BaFeCu5As2 (No. 25) / r2SCAN+rVV10 / formation energy per atom: -0.32 eV per atom